Computed values

formula & system & theory & remark & result \\
\hline
the aqueous cleavage of the Ge-Ge bond of Ge(OH)3-GeH3 (a cluster model of germanium) by water (helped by H3PO4) & 3 further explicit waters, etchant at 1 mol/L, associative path & ωB97M-V/C-PCM//B3LYP-D4 & this method missed its lab check & free energy of intermediate INT4 relative to the separated reactants, cleaved bond and new group on the reacting centre, 25 °C 170.0 kJ mol⁻¹; ΔG of the product complex vs. separated reactants (25 °C) 32.4 kJ mol⁻¹ \\
the aqueous cleavage of the Si-O bond of SiF3-OSiH3 (a cluster model of SiO2) by H3PO4 & 1 further explicit water, etchant at 1 mol/L, associative path & PBE0-D3(BJ)/SMD//B3LYP-D4 & this method missed its lab check & relative Gibbs energy of intermediate 4 (adduct, 25 °C, separated reactants taken as zero) 50.2 kJ mol⁻¹; Gibbs free energy of the fifth transition state (Si–O bond cleavage) relative to the separated reactants at 25 °C 62.7 kJ mol⁻¹; ΔG of the product complex vs. separated reactants (25 °C) 35.4 kJ mol⁻¹ \\